First-principles data

MgCd5S4Te2 (P3m1), neutral Te vacancy (next to 1 Cd and 3 Mg), 36-atom cell, from the pure elements | hybrid DFT (HSE06) | E_f: 3.0 eV
Cd₂Mg₃O₈Zn₃ (Cm, monoclinic), V_Zn⁰ defect (site 2 of 3), 32-atom supercell, referenced to the pure elements | DFT-PBEsol | E_f: 5.5 eV